Calculated properties

* orthorhombic TiSi2 (space group Fddd), freestanding 1.24-nm-thick (010)-oriented thin film, a the smallest lattice constant and c the largest, thickness 18 atomic layers, Si outermost on each face with the cut 0.72 Å above the next Ti layer, ordered one-sided adsorption of 4.9 N atoms per square nanometer on top: r²SCAN (remark: partly reconstructed from the ideal cut) relaxed interlayer spacing d_1,2 (layers numbered from the top) 0.771 Å, relaxed interlayer spacing d_2,3 (layers numbered from the top) 0.852 Å, relaxed interlayer spacing d_3,4 (layers numbered from the top) 0.545 Å
* beta-Ga2O3 (space group C2/m), S on O's site next to a vacancy of O, on the O site with 3 Ga neighbours at a mean 1.91 Å and the O site with 3 Ga neighbours at a mean 1.91 Å, net spin 0 μB at charge +2 and 1 μB at charge +1, in a metastable form at charge +2: HISS (remark: one charge is never the lowest (negative U); one vibration describes it poorly; the host also self-traps holes; such barriers missed their lab check, and real ones can be far lower) hole capture barrier Eb (classical, CCD, initial charge state q = +1) 1.51 eV
* O vacancy near the interface of amorphous SiO2 on single-layer MoS2, 3.2 Å into the amorphous SiO2 from interface 1, total charge 0, reaction: Si-Si + H2O → Si-OH + H-Si: r²SCAN+rVV10 + harmonic transition-state theory (remark: one path at one site in one model; an end point may not be fully relaxed; may include a change elsewhere in the stack; the reactants have a lower arrangement; only H's modes are counted, with one too many at the saddle; no tunnelling; not checked against measurements) H/D KIE for the forward step at 125 °C 1.6, H/D KIE for the forward step at 400 °C 1.3
* ligand-exchange pathway from WO2Cl2 + AlH(CH3)2 to WH(O)2Cl + Al(CH3)2Cl in the gas phase: PBE0-D3(BJ)//ωB97X-D3(BJ) (remark: not checked against measurements) enthalpy of the singlet transition state for step 2 of 2 relative to the separated reactants at 298 K -78.0 kJ mol⁻¹
* InGaZnO4 (amorphous), Ga atom (bonded to 4 O; 3.28 Å from the defect) at an O vacancy with one H 3.4 Å away (charge -1; as H on metal; the missing O was bonded to 3 In and 1 Ga; the metals nearest to the vacant site are Ga at 1.5 Å, Zn at 1.9 Å, Ga at 2.2 Å, Zn at 3.2 Å and Ga at 3.3 Å): LAK on r²SCAN geometries (remark: such values missed their lab check; a learned potential made the glass; metals trap two of the electrons, and in HSE06 such forms are almost never as stable as charge +1) ⁷¹Ga quadrupolar coupling constant C_Q 11.7 MHz
* inward diffusion of H at γ-TiAl(110) terminated by Al, indices of the four-atom cell, the most weakly bound atom of an adsorbed layer of 10.2 H atoms/nm² (7 per cell), with the others left on the surface, from its most stable site on the surface to that up to 2.15 Å deep, no tunneling: BEEF-vdW + harmonic transition-state theory on rescaled rev-vdW-DF2 geometries and vibrations (remark: not checked against measurements; rough, as the saddle is mainly a motion of other atoms) log10 of the rate coefficient in 1/s at 200 °C 0.1, log10 of the rate coefficient in 1/s at 300 °C 2.3, log10 of the rate coefficient in 1/s at 400 °C 3.9
* a-In-Zn-O (cation ratio In:Zn = 1:2), O atom (neighbours Zn at 1.96 Å (which has 4 O), In at 2.06 Å (5 O), Zn at 2.20 Å (4 O), In at 2.38 Å (6 O); 2.43 Å from the defect) at interstitial H (charge -1; as H on metal; nearest metals Zn at 1.7 Å, Zn at 2.0 Å, In at 2.0 Å, In at 2.8 Å and Zn at 3.3 Å): HSE06 on r²SCAN geometries (remark: such values missed their lab check; a learned potential made the glass; it may ionize in a larger cell; usually not the lowest form at this charge) ¹⁷O quadrupole coupling C_Q (eQV_zz/h) -4.02 MHz, EFG asymmetry parameter η 0.31
* gaseous Mn(CH3)Cp: ωB97M-V//ωB97X-D3(BJ) ground-state spin multiplicity (2S+1) 6
* adsorbate-free W(110), band of the C-C stretch of CH bonded to two C and W (mixed with the bend of CH bonded to two C and two W; bend of CH bonded to two C and W; the highest in wavenumber of 3 such; one mode per cell) at the reacting site after the step aniline → NHPh* + H* (aniline dissociates at a bond to H), cell covering 1.1 square nanometres: r²SCAN+rVV10 (remark: such values missed their lab check in r2SCAN+rVV10; the product may have lower forms) harmonic normal-mode frequency 1400 cm⁻¹, harmonic frequency with H replaced by D 1353 cm⁻¹
* reaction Ru(CH2CHCH2)2(cod)* + H* → Ru(CH2CHCH2)(cod)* + CH3CHCH2* on Ru(0001) precovered with 10.1 H per nm², 1.59 nm² cell, cod: 1,5-cyclooctadiene: rev-vdW-DF2 (remark: this method missed its lab check on clean surfaces' barriers; the search may have missed a lower arrangement of the layer; only an estimate, as no saddle converged) activation energy relative to the separately adsorbed reactants 1.29 eV
* β-Si3N4(0001) with surface densities of 6.0 nm⁻² for NH2 and 6.0 nm⁻² for NH, band of the rock of CH2 bonded to C and Si (mixed with the rock of CH3 bonded to C; one mode per cell) at the reacting site after the step N-H* + Si(nPr)Cl3 → N-Si(nPr)Cl2* + HCl, cell covering 1.5 square nanometres: GGA-PBEsol (remark: not checked against measurements; the product may have lower forms; rough, from few k-points) IR intensity per cell summed over both in-plane directions 32 km/mol
* hexagonal ZrB2 (space group P6/mmm), vacancy-mediated Ir diffusion, occupying the Zr lattice site, associated with a missing Zr atom: r²SCAN Bader atomic charge of iridium in the transition-state configuration -0.60 e, transition-state iridium magnetic moment 0 μB, V_rel (saddle point) 0.8 Å3, minimum Ir-B distance at the transition state 2.23 Å, minimum Ir-Zr distance at the transition state 2.69 Å
* reactant complex (RC) for the abstraction Ta(CH3O)5(g) + CH3(g) → Ta(CH3O)4(HCHO)(g) + CH4(g), multiplicity = 2: ωB97M-V//ωB97X-D3(BJ) (remark: not checked against measurements) H(298 K) − ΣH(free reactants, 298 K) -7.2 kJ mol⁻¹
* amorphous In-Ga oxide (In:Ga = 2:1), O atom (bonded to 3 In and 1 Ga; 2.59 Å from the defect) (the lower in coupling of 2 such) at an O vacancy holding two H (charge 0; as two H on metals; the missing O was bonded to 1 In and 2 Ga; nearest metals Ga at 1.9 Å, Ga at 2.0 Å, In at 2.5 Å, In at 3.1 Å and In at 3.3 Å): HSE06 on r²SCAN geometries (remark: such values missed their lab check; a learned potential made the glass) ¹⁷O quadrupole coupling C_Q (eQV_zz/h) -3.18 MHz
* clean m-HfO2(-111), surface Hf atom (bonded to 6 O, and to Cl of the adsorbate; 1.1 Å below the adsorbate-free surface's top heavy atom; one of 2 alike) beside intact adsorbed TaCl5, 0.76 nm⁻² coverage: r²SCAN ΔSCF on r²SCAN+rVV10 geometries (remark: its lab check passed, but had no case like this; its calibration, in a metal, may not carry over; less sure for a transition metal in a compound) EB(Hf 4f7/2) (adsorbate-free surface E_vac = 0, calibrated to one experimental line) 21.68 eV
* 4H-SiC, Ca at the C position, 4H, hexagonal C site, q=+3, 1 unpaired e⁻, Ca displaced from the lattice site: r²SCAN (remark: rough, as its electronic state depends on the k-points) Ca–Si distance for the 3rd nearest Si atom among the neighbors of Ca and of its initial site 2.68 Å, k_stretch(Ca–Si) for the 3rd closest Si to Ca among those adjacent to it or to its initial site 6.9 eV/Å², d(Ca–Si) for the 4th closest Si atom among the neighbours of Ca and of its initial site 2.77 Å, Ca–Si bond-stretching force constant (4th closest Si atom among the neighbours of Ca and of its original site) 5.5 eV/Å²
* 2D HfOF2 (monolayer, NbOI2 prototype), after relaxation of an initially polar structure: r²SCAN+rVV10 (remark: not checked against measurements; it has no polar well; another form is lower than the polar one) shortest Hf–O bond length for 6-coordinate Hf 1.96 Å, largest Hf–O interatomic distance for Hf with 6 neighbours 1.97 Å, Hf-F bond length (6-coordinated Hf) 2.09 Å
* interstitial O near the interface of amorphous HfO2 on amorphous InGaZn4O7, 1.6 Å into the amorphous HfO2 from interface 2, bonded to 1 O at charge +2, bonded to 1 Hf + 1 In + 2 Zn at charge -2, Fermi level at the VBM of amorphous InGaZn4O7, against O2 molecules: HSE (remark: one site in one model; not checked against measurements) E_f (q = 0) 0.97 eV
* cubic Y2O3 (space group Ia-3), Cu at the Y position, charge -1, spin 1/2, on the Y site with 6 O at a mean 2.28 Å, about C1 symmetry, nucleus: O with 1 Cu at 2.13 Å and 3 Y at 2.24 to 2.34 Å, 2.13 Å from the atom with the most spin: HSE p-orbital spin population in the atom's PAW sphere 0.065 electrons
* oxidative addition reaction CoH(PF3)3 + CH4 → CoH2(CH3)(PF3)3 in the gas phase: transition-state theory with Eckart tunneling on PW6B95-D3(BJ)//ωB97X-D3(BJ) (remark: the same calculation in ωB97M-V missed its lab check on rates; may be far slower at low pressure) log10 k_HPL at 100 °C (k in cm³/molecule/s) -21.3, log10 k_HPL at 200 °C (k in cm³/molecule/s) -19.6, log10 k_HPL at 300 °C (k in cm³/molecule/s) -18.5, log10 k_HPL at 400 °C (k in cm³/molecule/s) -17.6
* bcc Mo symmetric tilt Σ9 (114)/[1-10] GB with Na solute, solute coverage of one atom per 0.84 nm²: RPBE (remark: the same calculation in r2SCAN missed its lab check) E_seg at the most favorable segregation site, relative to a substitutional site in bulk Mo (negative if bound) -1.66 eV
* reaction Co(tmeda)Cl2* + H* → Co(tmeda)Cl* + HCl* on Co/Si-terminated CoSi2(110), tmeda: tetramethylethylenediamine: rev-vdW-DF2 (remark: this method puts whole depositions too far uphill) reaction energy with each species adsorbed separately 0.44 eV
* hexagonal MoS2 (space group P6_3/mmc), polytype 2H, shear plane (0001), shear direction [1-100], other σij = 0: r²SCAN+rVV10 Cauchy shear stress at 1.4% shear strain 0.21 GPa, Cauchy shear stress at 2.4% shear strain 0.37 GPa, Cauchy shear stress at 3% shear strain 0.42 GPa, Cauchy shear stress at 3.5% shear strain 0.49 GPa, Cauchy shear stress at 4.4% shear strain 0.55 GPa, Cauchy shear stress at 5.2% shear strain 0.57 GPa
* gas-phase protolysis TiHCpCl2 + H2 → TiH2CpCl + HCl: PW6B95-D3(BJ)//ωB97X-D3(BJ) (remark: the same calculation in ωB97M-V missed its lab check on activation energies; the saddle lies below the separated products) Δ‡H at 298 K (singlet PES, referenced to separated reactants) 169.5 kJ mol⁻¹
* hydrogenated a-SiC containing 42 atom % H (Si40C44H60 supercell), reaction Si-C + HCl → Si-Cl + H-C of one molecule with one Si-C bond, at a representative 1.92 Å Si–C bond, with the attacked Si coordinated by 4 C, and the leaving C by 2 H and 2 Si at 103°, 109° and 120° to that bond: rev-vdW-DF2 on r²SCAN+rVV10 geometries (remark: not checked against measurements; the glass is a bond-switching model) encounter complex energy relative to the infinitely separated molecule and glass 2.35 eV
* amorphous phase of ZrSiO4, one N2 molecule, site of lowest insertion energy in one supercell, nearest atom of the unperturbed glass 2.71 Å from its center, tightest contact N–Zr 2.51 Å, thermal motion neglected: r²SCAN+rVV10 (remark: a learned potential made the glass; bonds of the glass change) highest harmonic vibrational wavenumber of the guest in the rigid glass 2500 cm⁻¹, 2nd highest harmonic vibrational wavenumber of the guest in the rigid glass 280 cm⁻¹, 3rd highest harmonic normal-mode frequency of the gas species with the glass network fixed 220 cm⁻¹, 4th highest harmonic frequency of the guest (host atoms fixed) 180 cm⁻¹, 5th highest harmonic frequency of the guest (host atoms fixed) 160 cm⁻¹, 6th highest harmonic frequency of the guest (host atoms fixed) 110 cm⁻¹
* amorphous In2O3, one He atom, at one cell's bottleneck, in a ring of 4 In and 4 O atoms, centred 1.41 Å from the nearest atom of the undisturbed glass, closest contact He to In 2.17 Å: PBE0-D3(BJ) on r²SCAN+rVV10 geometries (remark: not checked against measurements; a learned potential made the glass; bonds of the glass change) overall permeation barrier along the optimal minimum-energy path (MEP) through the glass, referenced to the isolated gas species 1.38 eV, ETS − E_min for diffusion (TS: highest point of the easiest path through the glass, min: lowest-energy site) 1.21 eV
* TaCl5 adsorbed on hydroxylated wurtzite ZnO(0001), with 5.6 bridging OH per nm², coverage 0.92 per nm², reacted: split into TaCl4 (on O and Zn) and Cl (on Zn), 1 Ta-Cl bond opened: ωB97M-V//r²SCAN+rVV10 (remark: not checked against measurements; the slab has an unscreened polarization field; other products may be lower) ΔE_ads, reactive, from the gas phase (exothermic < 0) -5.14 eV
* decomposition of surface-bound CH2CH(CH2)O to surface-bound CH2CHCH2 and oxygen adatom on Pt(111): RPBE//rev-vdW-DF2 (remark: not checked against measurements) reaction energy with each species adsorbed separately -0.14 eV
* single Zn adatom at a close-packed step of fcc Co(100): transition-state theory on RPBE (remark: the same calculation in r2SCAN+rVV10 missed its lab check on barriers; the prefactor is assumed, and may be tenfold off) step-edge exchange rate per path for adatom descent at 25 °C 0.0035 s⁻¹, step-edge exchange rate per path for adatom descent at 100 °C 3.6 s⁻¹, step-edge exchange rate per path for adatom descent at 250 °C 9700 s⁻¹, step-edge exchange rate per path for adatom descent at 400 °C 770000 s⁻¹
* P21/c Hf0.5Zr0.5O2 co-doped with 12.5% La on the cation sublattice and 6.25% F on the anion sublattice, stress-free, Hf14Zr14La4O60F4 SQS supercell, one configuration: r²SCAN+rVV10 (remark: not checked against measurements) Hill bulk modulus, BH 190 GPa, polycrystalline shear modulus in the Hill approximation 80 GPa
* P interstitial in a-Ti47N33O20, geometry-optimized from the largest cavities, site average: PBEsol on r²SCAN geometries (remark: the same calculation in r2SCAN missed its lab check; a learned potential made the glass; the glass settled further at some sites; some hops don't start from their lowest state; single hops understate the barrier to diffusion) lowest barrier for a single hop 1.40 eV, solution energy at the easiest hop's saddle against bulk P 1.16 eV